First-principles data

aluminum antimonide (110) [F-43m]/Gd3NbO7 (100) [Cmcm] interface by r2SCAN+rVV10 → work of interfacial separation 1.48 J m-2, minimum interfacial distance 1.74 Å, interface dipole barrier 3.90 eV